DFT results

## F on O's site in amorphous InGaZnO4 (cooled at 3 K/ps), charge -1, as a fluoride ion, with two electrons trapped near it, with F bonded to Zn at 2.04 Å, Zn at 2.11 Å, Ga at 2.31 Å
r²SCAN results
remark: a learned potential made the glass
highest defect-mode frequency in the harmonic, fixed-host approximation: 306 1/cm
AIM charge q(F) of that atom: -0.82 e